At the harmonic transition-state theory on rev-vdW-DF2 level, the elementary step Ir(CH$_{3}$NC(CH$_{3}$)NCH$_{2}$)* ⟶ Ir* + CH$_{3}$NC(CH$_{3}$)NCH$_{2}$* on Al/Ir-terminated IrAl(110) (remark: this method missed its lab check on barriers; the barrier may be too low, as DFT didn't follow the whole path) shows a base-10 logarithm of the forward reaction rate constant in s⁻¹ at 200 °C of 3.1, a base-10 logarithm of the forward reaction rate constant in s⁻¹ at 300 °C of 4.8, a base-10 logarithm of the forward reaction rate constant in s⁻¹ at 400 °C of 6.0 and a log₁₀(k_−1/s⁻¹), reverse step, per site with θ = 1 for each reacting adsorbate, T = 300 °C of 4.9. According to r²SCAN+rVV10, the etch step (*Ge)2(*GeBr)GeBr + Br2(g) → (*Ge)2GeBr2 + *GeBr2 (Br2 breaking the Ge-Ge dimer bond) on bromine-passivated Ge(100)-2×1 surface with one bromine atom on each dimer atom (simulation cell of 1.28 nm²) (remark: its k-points omit Γ, so the gap may be too wide) has a calculated thin-slab energy gap before the reaction step, taking surface states into account of 1.26 eV and a calculated E$_{g}$ of the thin slab with adsorbed products, surface states included of 1.07 eV. At the ωB97M-V/SMD//B3LYP-D4 level, the second TS in the aqueous In-N bond-breaking reaction between HCl and the InCl$_{2}$(H$_{2}$O)-NH$_{2}$ cluster model of InN (3 further explicit waters, etchant at 1 mol/L, its parts already together, a path on which the metal first binds the new group; at this point: In-N breaks) shows an In-N WBO (bond to leaving group) of 0.09, a partial charge on the central In from IAO population analysis of 1.20 e and a charge of the departing N atom in the intrinsic atomic orbital basis of -0.84 e. According to RPBE-D3//r²SCAN+rVV10, SiMe3(OEt) adsorbed on α-cristobalite SiO2(101) with 4.9 single silanols per nm² (molecular adsorption, coverage 0.61 nm⁻²) (remark: the same calculation in r2SCAN+rVV10 missed its lab check) has a ΔE$_{ads}$ (negative means binding) of -0.83 eV. At the rev-vdW-DF2 level, SiClI(ads) → SiCl(ads) + I(ads) on Si-terminated Mo$_{3}$Si(110) (remark: not checked against measurements) shows a ΔE$_{rxn}$ (species adsorbed separately) of -0.13 eV. According to transition-state theory on r²SCAN+rVV10, the reaction [CH3S]* + HfCp(NMe2)3 → NMe2* + [CH3S]Hf(C5H5)(NMe2)2 (HfCp(NMe2)3 = (cyclopentadienyl)tris(dimethylamido)hafnium) at a full inhibitor layer of methanethiol (bound by MeSH + OH* → CH3S* + H2O; 3.3 per nm²), less one molecule per cell, on a-HfO$_{2}$ with a surface OH coverage of 6.7 per nm² (10 Pa gas pressure, 1.19 nm² cell) (remark: not checked against measurements; one patch of a glass that a learned potential made; with estimated vibrations) has a log10(r$_{net}$ / s⁻¹) per site at 150 °C, competing reactions neglected of -5.7, a log10(r$_{net}$ / s⁻¹) per site at 250 °C, competing reactions neglected of -5.6 and a log10(r$_{net}$ / s⁻¹) per site at 350 °C, competing reactions neglected of -5.4. At the HSE06 on r²SCAN geometries level, an O atom (bonded to 3 In and 1 Ga; 3.34 Å from the defect) at an O vacancy holding two H (charge +2; as one H on metal and a hydroxyl; the missing O was bonded to 3 In; nearest metals In at 2.0 Å, In at 2.1 Å, In at 2.3 Å, Zn at 3.1 Å and In at 3.2 Å) in amorphous InGaZnO4 (remark: such values missed their lab check; a learned potential made the glass) shows a ¹⁷O NMR quadrupolar coupling parameter C_Q of 2.60 MHz. According to GGA-PBEsol, the step edge parallel to [0001] between (10$\bar{1}$0) terraces of hexagonal ruthenium metal (Ru) (space group P6$_{3}$/mmc, hexagonal) (vicinal surface: (4$\bar{1}$$\bar{3}$0), unreconstructed, step height: one layer, terrace width: 9.4 Å, terrace termination: short d$_{12}$, edge termination: 2nd lowest PBEsol energy, min. CN: 5 (Ru)) has a reduction in step energy per period due to relaxation of 373 meV, a number of missing neighbors within 3.15 Å per step period, in excess of those of the terraces of 5, a repeat distance along the step of 4.24 Å and a step height of 2.33 Å. According to PBE0-D3(BJ) on r²SCAN+rVV10 geometries, the reaction Si-C + H2S → Si-SH + H-C of one molecule with one Si-C bond in hydrogenated amorphous silicon carbonitride (SiCN:H) with 39% H (modelled as Si36N22C28H54) (at one 1.89 Å bond picked for a low transition state and for a low product, with the attacked Si bonded to 1 H, 1 N and 2 C, and the leaving C to 1 H and 3 Si at angles of 90°, 110° and 146° to the bond) (remark: not checked against measurements; the glass is a bond-switching model) has a pre-reactive complex energy relative to the separated reactants (free molecule and empty glass) of -0.52 eV. According to transition-state theory on r²SCAN+rVV10, methanethiol adsorbed on amorphous Si3N4 with 4.3 NH2 and 4.3 NH per nm² (1.16 nm² cell, gas at 10 Pa) (remark: not checked against measurements; one patch of a glass that a learned potential made; the slab has a lower form) has a log₁₀ of the equilibrium fractional surface coverage of the undissociated molecule at 250 °C, reactions excluded of -6.5. At the rev-vdW-DF2 level, an ordered monolayer of the phosphonic acid C10H6F17O3P (R-PO(OH)2 → RPO3H* + ½ H2, R = 1H,1H,2H,2H-perfluorodecyl) on bare Au(111) (2.75 molecules per nm², 1 per cell) (remark: not checked against measurements; without the herringbone reconstruction) shows a per-molecule reaction energy ΔE$_{r}$ (from the uncoated surface and gaseous reactant, ΔE$_{r}$ < 0 favorable) of -1.04 eV, a monolayer formation energy per unit area from the uncoated surface and the gas (negative if favourable) of -2.9 eV/nm² and a φ (uncoated substrate) of 5.47 eV. At the LAK on r²SCAN geometries level, a Zn atom (bonded to 4 O; to 5 O without the defect; 2.33 Å from the defect) at an O vacancy holding one H (charge -1; as H on metal; the missing O was bonded to 1 In, 1 Ga and 2 Zn; nearest metals Zn at 2.0 Å, Ga at 2.0 Å, In at 2.1 Å, Zn at 2.3 Å and Zn at 3.4 Å) in In-Ga-Zn oxide (amorphous, 1:1:2 metal atomic ratio) (remark: such values missed their lab check; a learned potential made the glass; it may ionize in a larger cell; metals trap two of the electrons, and in HSE06 such forms are almost never as stable as charge +1) shows a C_Q (e²qQ/h) of ⁶⁷Zn of 23.7 MHz. According to HSE06 + Boltzmann transport with a constant mean free path, orthorhombic ScNiP (space group Pnma, orthorhombic) (r²SCAN geometry, b < a < c setting) (remark: the same calculation in r2SCAN missed its lab check; its Fermi surface is small, so slight doping could change this greatly; this method found a gap on its coarse mesh, which may be false; the mean Hall coefficient's sign depends on the scattering that is assumed; so anisotropic that a polycrystal's value can lie far from the mean) has an ordinary low-field Hall coefficient R$_{H}$ for B ∥ a at 295 K (negative for electrons) of -824 ×10⁻¹⁰ m³/C, a 295 K ordinary Hall coeff. (low field, B along b, − for electrons, + for holes) of 98.8 ×10⁻¹⁰ m³/C, an ordinary weak-field Hall coefficient at 295 K with the field along the c axis (negative for electron-like carriers) of 699 ×10⁻¹⁰ m³/C and an ordinary ⟨R$_{H}$⟩ (295 K, B → 0, orientation average) of -8.61 ×10⁻¹⁰ m³/C. According to GGA-PBEsol, ZrSi2-type LuGe$_{2}$ (remark: not checked against measurements) has a ħ²ω_p² (Drude, E ∥ a) of 32.0 eV², a b-axis Drude plasma energy squared of 20.4 eV² and a squared Drude plasma frequency (ħω_p)² along c of 46.1 eV². According to r²SCAN+rVV10, the reaction Zr(NMe2)4 → C8H23N4Zr* + H* (by C-H scission; Zr(NMe2)4 = tetrakis(dimethylamido)zirconium) on clean Cu(111) (A = 0.88 nm² per cell) (remark: crowded by its periodic images) has a d$_{TS}$(C–H) of the bond cleaved in the reaction of 1.68 Å, a lower bound on the saddle-point imaginary frequency of 754 1/cm and a zero-point energy correction to the transition-state energy relative to the separated reactants of -0.14 eV. At the GGA-PBEsol level, the band of the rock of CH3 bonded to Si (mixed with the wag of SiH2 bonded to C and Ge; 2 modes per cell) at the reacting site after the step SiH3CH3(g) → SiH2CH3* + H* (at neighbouring atoms of two dimers in one row (bare Ge and bare Ge)) on clean, 2×1-reconstructed (001) face of silicon (in-plane cell area of 2.4 nm²) (remark: not checked against measurements; the product may have lower forms) shows an infrared intensity per cell for polarization perpendicular to the surface of 90 km/mol. At the r²SCAN level, an O vacancy near the interface of amorphous HfO2 on amorphous InGaZn4O7 (4.0 Å into the amorphous InGaZn4O7 from interface 2, at a site bonded to 1 Ga + 2 Zn) (remark: one site in one model; one charge is only metastable; the glass itself may hold the carrier; includes a wider rearrangement of the stack; not converged with the cell's size; a lower structure may be missing; the same calculation in HSE06 missed its lab check) shows an E$_{t}$ − E$_{v}$ (+2/+1), a-InGaZn$_{4}$O$_{7}$ of 2.16 eV and an E$_{t}$ − E$_{v}$ (+2/0), a-InGaZn$_{4}$O$_{7}$ of 1.76 eV. At the rev-vdW-DF2 level, O abstraction from HCOOH* to give CHOH* and O* on Mo(110) bearing 1.7 PhEt per nm² (1.75 nm² cell, PhEt: ethylbenzene) (remark: not checked against measurements; the search may have missed a lower arrangement of the layer) shows a ΔE$_{rxn}$ (species adsorbed separately) of -1.07 eV. According to PBEsol + Boltzmann transport with a constant mean free path, hexagonal Nb$_{5}$Ge$_{3}$ (relaxed using the r2SCAN functional) (remark: the same calculation in r2SCAN missed its lab check; the mean Hall coefficient's sign depends on the scattering that is assumed) has an ordinary low-field Hall coefficient R$_{H}$ for B ∥ a at 295 K (negative for electrons) of 9.52 ×10⁻¹⁰ m³/C, an ordinary weak-field Hall coefficient at 295 K with the field along the c axis (negative for electron-like carriers) of -5.57 ×10⁻¹⁰ m³/C and an ordinary ⟨R$_{H}$⟩ (295 K, B → 0, orientation average) of 4.49 ×10⁻¹⁰ m³/C. According to scalar-relativistic r²SCAN, an isolated pair of neutral Pd and I atoms (lowest electronic state found, spin-unrestricted) has a net unpaired electron count at an internuclear distance of 0.8 Å of 1, a net unpaired electron count at an internuclear distance of 0.9 Å of 1, a net unpaired electron count at an internuclear distance of 1 Å of 1, a net unpaired electron count at an internuclear distance of 1.1 Å of 1, a net unpaired electron count at an internuclear distance of 1.2 Å of 1 and a net unpaired electron count at an internuclear distance of 1.3 Å of 1. At the B2GP-PLYP-D3(BJ)//ωB97X-D3(BJ) level, gaseous TeHEt (name: ethylhydridotellurium) (remark: not checked against measurements) shows an IP_vert of 8.19 eV, an AIE of 8.16 eV, an adiabatic electron affinity (AEA) with the anion as a loose complex of fragments of -0.02 eV and a vertical electron detachment energy of the weakly bound anionic fragment complex of 2.04 eV. According to RPBE//r²SCAN+rVV10, the reaction O-Zr(C5H5)(NMe2)2* + H2O → O-Zr(C5H5)(NMe2)(OH)* + HNMe2 (co-reactant's ligand exchange; following O-H* + ZrCp(NMe2)3 → O-Zr(C5H5)(NMe2)2* + HNMe2; the grafted Zr is bonded to two O of the surface) on hydroxylated monoclinic ZrO2(-111), with 4.5 bridging OH per nm² (1.33 nm² cell) (remark: r2SCAN+rVV10 missed its lab check on barriers; a higher saddle may lie on the way; the barrier may be largely the molecule's release from another site) has a barrier height referenced to the adsorbed state of 1.60 eV, a saddle-point energy relative to the separated reactants of 1.14 eV and an activation energy of the reverse reaction starting from the adsorbed products of 1.00 eV. At the r²SCAN-D4/SMD//B3LYP-D4 with 12 explicit outer waters level, the ligand exchange [Ti(OH)$_{4}$(H$_{2}$O)$_{2}$] + C$_{2}$H$_{4}$O$_{2}$ → [Ti(C$_{2}$H$_{3}$O$_{2}$)(OH)$_{3}$(H$_{2}$O)] + 2 H$_{2}$O in water (ligand, in any protonation state: acetate) (remark: not checked against measurements, and ωB97M-V/SMD's mean absolute error on binding constants is 1.8 log units) shows a log_10 K (25 °C) of 5.0. According to RPBE ΔSCF on r²SCAN+rVV10 geometries, an F atom (bonded to C, and to Ti of the surface; one of 2 alike) of intact adsorbed hexafluorobutadiene on bare TiN(100) (coverage 0.86 per nm²) (remark: its lab check passed, but had no case like this; partly dissociated, with a bond stretched by over 18%; at best metastable, as a reacted form is lower) has a F 1s core-level binding energy relative to E$_{F}$ (calibrated against one experimental peak) of 685.35 eV. According to PBEsol on rescaled r²SCAN geometries (VASP), substitutional Al solute on the In site at a coherent (111) twin boundary in cubic indium(III) phosphide (InP) (space group F$\bar{4}$3m, cubic) (rotation-type twin, total supercell charge 0) (remark: not checked against measurements) has an E$_{seg}$ at the site nearest the fault plane, negative for binding of 0.013 eV and a minimum segregation energy among sites near the fault, negative if attractive of -0.005 eV. According to rev-vdW-DF2, a cluster of 3 Co atoms on a 4H-SiC(0001) surface whose top-layer Si atoms are each terminated by a single H (putative global minimum, including any reaction with the surface) (remark: the same calculation in r2SCAN+rVV10 missed its lab check; it reacts with the surface, and a lower structure may well be missing) has an E$_{b}$/n relative to isolated adatoms (positive = attractive) of 0.66 eV, an energy per atom relative to the bulk metal of 1.86 eV and a binding energy per atom relative to free atoms (positive = bound) of 3.31 eV. At the r²SCAN+rVV10 level, strontium-doped ZrO$_{2}$ in the polar Pca2_1 phase, Sr on 3.12% of cation sites with compensating V_O on 1.56% of O sites (on a (001) polar-phase template at -3% epitaxial strain, in its own energetically favored orientation, one Zr$_{31}$SrO$_{63}$ quasirandom configuration) shows a cell volume normalized per cation site of 33.61 Å³ and an average biaxial film stress σ$_{f}$ (compressive negative) of -4.7 GPa. At the binary-encounter-Bethe (BEB) theory on Hartree-Fock orbitals with an ωB97M-V threshold level, gaseous PtI2 (name: platinum diiodide) (remark: not checked against measurements; its ionization threshold is unsure; Hartree-Fock's electronic state may differ from DFT's) shows a maximum total EI cross section of 15.5 Å² and an electron kinetic energy at the ionisation cross-section peak (E$_{peak}$) of 58 eV. According to HSE06 on r²SCAN geometries, a Zn atom (bonded to 4 O; 2.24 Å from the defect) at an O vacancy holding one H (charge +1; as H on metal; the missing O was bonded to 1 In, 2 Ga and 1 Zn; nearest metals Ga at 2.0 Å, Ga at 2.2 Å, Zn at 2.2 Å, In at 2.6 Å and Ga at 2.9 Å) in In-Ga-Zn oxide (amorphous, 2:3:1 metal atomic ratio) (remark: such values missed their lab check; a learned potential made the glass; includes a lasting rearrangement of the glass) has a C_Q (e²qQ/h) of ⁶⁷Zn of -30.0 MHz. At the scalar-relativistic CCSD(T) level, the I–Re pair (neutral atoms, isolated) (lowest-energy state found, zero impact parameter, as a function of c.m. collision energy) (remark: not checked against measurements; lacks spin-orbit coupling, which matters here) shows a closest-approach distance at 1 eV of 2.075 Å, a closest-approach distance at 3 eV of 1.981 Å, a closest-approach distance at 10 eV of 1.798 Å, a closest-approach distance at 30 eV of 1.571 Å and a closest-approach distance at 100 eV of 1.281 Å. At the r²SCAN+rVV10 level, HCl adsorbed on Si0.5Ge0.5(100), with OH on each dimer's Si and H on its Ge, on alternate sides of the row (coverage 0.82 per nm², intact) (remark: one random arrangement of the alloy) shows a shortest H···O hydrogen-bond distance (adsorbate Cl-H donor) of 1.67 Å and a largest change in Cl–H bond distance upon adsorption of 0.049 Å. According to r²SCAN+rVV10, polar orthorhombic ZrO$_{2}$ (space group Pca2_1) with 12.5% of the cations replaced by Ga and 6.25% of the anions replaced by F (fully relaxed, one Zr$_{28}$Ga$_{4}$O$_{60}$F$_{4}$ special quasirandom structure (SQS), single-domain, x_1 along the long axis and x_3 along P, with P referenced to fluorite) (remark: not checked against measurements; uncertain, as one strain is very soft) has a d31 of -4.9 pm/V, a d32 of -4.6 pm/V, a d15 of -3.5 pm/V and a d24 of 11.4 pm/V.